At the HSE06 level, AgCuPdF6 (P42nm) shows a computed least direct gap of 0.47 eV.
At the r2SCAN level, Cu5Au4Al (P-1) shows a reflectance (450 nm) of 49 %, a reflectance (550 nm) of 62 %, a reflectance (633 nm) of 78 % and a reflectance (650 nm) of 82 %.
According to r²SCAN+U, cubic CoLi$_6$F$_8$ (Fm-3m) has an energy of formation of -2.97 eV/atom.
At the r2SCAN level, triclinic Cu$_4$P$_3$O$_{12}$ (P-1) shows an energy above hull of 59 meV/atom, a cohesive energy of 4.76 eV/atom and a density of 3.83 g/cm³.
At the r²SCAN+rVV10 shifted to the HSE06 gap level, orthorhombic CdMg$_3$RbSb$_3$ (Pmm2) shows a refractive index at long wavelengths of 3.07, an electronic permittivity of 9.44, a refractive index at 589 nm of 3.88, a birefringence at long wavelengths of 0.087, a birefringence at 589 nm of 0.471 and an onset of direct absorption at 1 per μm of 1.57 eV.
At the r²SCAN+rVV10 level, monoclinic C$_{17}$H$_8$Br$_2$O$_3$ (C2/c) shows a volume of 11.3 Å³/atom.
At the r²SCAN+rVV10 level, orthorhombic C$_7$H$_6$Cl$_2$OS (P2$_1$2$_1$2$_1$) shows an electron density of states mass of 4.2 m_e, an effective density of conduction states at 300 K of 2.2e+20 per cm³, a distance to the next conduction band of 0.00 eV, a hole mass of 4.3 m_e, a hole density of states mass of 5.3 m_e and an effective density of valence states at 300 K of 3.1e+20 per cm³.
According to r2SCAN, rhombohedral ZnLaAsN (R3m) has a mean Bader basin volume (La) of 21.2 Å³, a mean Bader basin volume (Zn) of 15.0 Å³, a mean Bader basin volume (As) of 30.1 Å³ and a mean Bader basin volume (N) of 16.8 Å³.
According to r2SCAN, orthorhombic Ag$_2$CuCa$_5$ (Pbam) has an interband ε2 (0.5 eV) of 67, an interband ε2 (0.75 eV) of 44, an interband ε2 (1 eV) of 33, an interband ε2 (1.25 eV) of 25, an interband ε2 (1.5 eV) of 17 and an interband ε2 (2 eV) of 7.0.
At the HSE06 level, monoclinic InCoTlCl$_6$ (C2) shows a sizes of the largest moments within atomic spheres (Co) of 2.69 μB.
According to r2SCAN, 193Ir Mössbauer spectroscopy of tetragonal Ir$_3$MnCa$_2$Si$_4$ (P-4m2) has a mean isomer shift against Ir metal of 1.14 mm/s.
At the r²SCAN+U level, FeTiO4 (I-4m2) shows a magnetisation of 0.69 T and a spin polarisation at Fermi level of 100 %.